DFT results

* CH<sub>3</sub>C(N)CHO adsorbed on the Cu(111) surface: rev-vdW-DF2 smallest bond length between N of the adsorbate and Cu of the surface 1.93 Å, smallest bond length between O of the adsorbate and Cu of the surface 2.03 Å, longest intra-adsorbate C-H bond length 1.11 Å, d<sub>max</sub>(C-C) within the adsorbate 1.50 Å, length of the C–N bond in the adsorbed state 1.33 Å, length of the C–O bond in the adsorbed state 1.26 Å
* free-standing 2H-MoS<sub>2</sub> monolayer with Ir at the Mo site: rev-vdW-DF2 (remark: not checked against measurements) neutral formation energy relative to fcc Ir and bcc Mo 4.26 eV
* gas-phase dissociation AsH(iPr) → As(iPr) + H: ωB97M-V//ωB97X-D3(BJ) (remark: not checked against measurements) D_0 2.93 eV
* HCl in an aqueous medium, singlet: B3LYP-D4/C-PCM with no outer waters harmonic wavenumber 2854 cm-1
* amorphous InGaZnO4, In atom (with a share of the trapped electrons; neighbours O at 2.17, 2.22 and 2.23 Å; nearest metal Zn at 2.58 Å; 1.42 Å from the defect) at an O vacancy holding one H (charge -1; as H on metal; the missing O was bonded to 1 In and 3 Zn; nearest metals In at 1.4 Å, Zn at 2.2 Å, Zn at 2.4 Å, Zn at 3.0 Å and In at 3.2 Å): LAK on r²SCAN geometries (remark: such values missed their lab check, which had only other elements; a learned potential made the glass; metals trap two of the electrons, and in HSE06 such forms are almost never as stable as charge +1; includes a lasting rearrangement of the glass) nuclear quadrupole interaction constant C_Q(¹¹⁵In) -299 MHz, η<sub>Q</sub> 0.42
* gas-phase AsH<sub>3</sub>⁺ formation via e⁻ + InH<sub>2</sub>(AsH<sub>3</sub>) → InH<sub>2</sub> + AsH<sub>3</sub>⁺ + 2e⁻: PBE0-D3(BJ)//ωB97X-D3(BJ) (remark: not checked against measurements) 0 K thermochemical limit for the reaction 10.00 eV
* Rh in place of one Ni atom 0.5 Å below the Ni/Si-terminated NiSi(111) surface, axes b < a < c: rev-vdW-DF2 (remark: this method missed its lab check on pure metals) substitution energy of Rh for Ni relative to solid Rh and ferromagnetic bulk Ni -0.37 eV, solute segregation energy (zero at the corresponding site 4.0 Å deep, negative where this site is more stable) 0.08 eV
* vacant O site in amorphous Ga–Zn oxide (Ga:Zn = 2:1), 168-atom sample no. 5, Fermi level at the conduction band minimum, against ½O2: DD-PBE0 (remark: a learned potential made the glass; not checked against measurements; corrected for the glass's own relaxation) lowest defect formation energy over all sites, charge state 0 3.04 eV
* Ge–F bond-breaking reaction of Ge(OH)<sub>3</sub>-F with water in the aqueous phase, 3 further explicit waters, in pure water, associative path: ωB97M-V/C-PCM//B3LYP-D4 (remark: this method missed its lab check; the change with temperature is unreliable) log10 of the Eyring rate constant per bond (s⁻¹) in pure water at 80 °C 5.6, log10 of the Eyring rate constant per bond (s⁻¹) in pure water at 160 °C 5.3
* gaseous CF3CHO⁻, doublet, anion of: trifluoroacetaldehyde: ωB97X-D3(BJ) lowest net atomic charge on F from Hirshfeld population analysis -0.17 e, most positive Hirshfeld charge on a single F atom -0.14 e, Hirshfeld partial atomic charge on the carbon without a bonded hydrogen neighbour 0.12 e, Hirshfeld partial charge on the CH unit -0.21 e, Hirshfeld charge of the oxygen atom -0.45 e, min. Hirshfeld spin on one F atom 0.02
* zincblende InP, v<sub>In</sub> defect, net spin 1 μB at charge -2 and 0 μB at charge -3: HSE06 hybrid DFT (remark: the carrier changes its orbital on the way; such barriers missed their lab check, and real ones can be far lower) classical e⁻ capture barrier (CCD curve crossing, q<sub>initial</sub> = -2) 0.00 eV, electron capture barrier from Marcus theory (initial charge state -2) 0.00 eV, Marcus hole-capture barrier, q = -3 0.24 eV
* β-Si<sub>3</sub>N<sub>4</sub> (space group P6<sub>3</sub>/m), Mn<sub>Si</sub> defect, charge 0, spin 3/2, about Cs symmetry, nucleus: Si with 4 N at 1.73 to 1.75 Å, 3.1 Å from the atom with the most spin, mean of 2 alike: HSE06 hybrid DFT integrated spin magnetization in the atom's Voronoi volume 0.008 electrons, site-projected net spin of s character (PAW sphere) 0.003 electrons, l = 1 component of the spin population in the atom's PAW sphere 0.005 electrons, d-orbital spin population in the atom's PAW sphere 0.001 electrons